Calculated properties

HSE06 on r2SCAN geometries predicts that an O atom (bonded to 1 In, 1 Ga and 1 Zn; 3.10 Å from the defect) at an O vacancy (charge 0; the missing O was bonded to 1 In, 1 Ga and 2 Zn; nearest metals Zn at 1.8 Å, Ga at 1.9 Å, In at 2.0 Å, Zn at 2.5 Å and Zn at 3.7 Å) in non-crystalline InGaZnO4 formed by cooling at 270 kelvin per picosecond (remark: such values missed their lab check; a learned potential made the glass; the sign means little, as η is near 1) has a ¹⁷O quadrupole coupling C_Q (eQV_zz/h) of -4.24 MHz.